HSE gives the (11$\bar{2}$0) face of ZrFeSb (P6$_3$mc) (thickness t = 4.3 Å) a net magnetic moment of 0.78 μB/atom.
TASK predicts that a two-dimensional crystal of C$_3$NH$_5$Br has an electron affinity of 2.40 eV.
rev-vdW-DF2 gives NbS$_2$H (R3m) a calculated smallest direct gap of 1.965 eV.
HISS gives neutral $\mathrm{V_{Te}}$ (site 3 of 4) in S1 Sb4 Se1 Te4 (R3m, no. 160) (40-site supercell) a calculated widest gap near the Fermi level of 0.328 eV and a calculated gap between filled and empty levels of 0.328 eV.